Simulation summary

WC run on zinc-blende GaP in F-43m finished: incompressibility = 85 GPa; vs measured: bulk modulus 88.3 GPa
DFT (PBEsol) run on ordered Na0.5Li0.5BiTe2 in I-4m2, superlattice period 1 + 1 (remark: doubtful) finished: hole effective mass (harmonic mean over directions) = 0.540 m_e
DFT (PBEsol) run on Al3Ga3P2As2Sb2 in Pc, superlattice period 2 + 2 finished: density = 4.320 g/cm³, nearest-neighbor distance averaged over all atoms = 2.439 angstrom, length of lattice vector a = 9.994 angstrom, b lattice parameter = 8.145 angstrom, lattice parameter c = 7.040 angstrom, β (conventional cell) = 90.06 degrees
PET-OMAD-S (machine-learned potential) run on CuGaSeS in P-4, superlattice period 2 + 2 finished: cell volume per atom = 19.8 Å3/atom
HSE03 run on Mg6O4SeS in P-3m1, superlattice period 1 + 1 finished: theoretical energy band gap = 0.00 eV
DFT (r2SCAN) run on AlAg in Pmma, superlattice period 1 + 1 finished: mean bond length at the Al site for 12-fold coordination = 2.850 angstrom
vdW-DF-C09 run on platinum(IV) oxide, free-standing 2D crystal finished: theoretical energy band gap = 1.72 eV
GW (G0W0@PBE) run on Ti2PdPtGeSi in Pmm2, superlattice period 1 + 1 finished: theoretical energy band gap = 1.13 eV
PET-MAD-S 1.6 (machine-learned potential) run on HfTiN in Pmn21 finished: formation energy from the elements = -1.40 eV per atom
DFT (LDA) run on cadmium(II) bromide, free-standing 2D crystal, 2L, θ = 180°, Br atop Br finished: IP = 7.23 eV
GLLB-SC run on GaBiSb2Se6 in P1, superlattice period 1 + 1 finished: me* = 0.60 m_e
r2SCAN+rVV10 run on ordered GaTe0.5Se0.5, free-standing 2D crystal, parallel-stacked bilayer, Te on top of Ga finished: theoretical minimum direct energy gap = 1.284 eV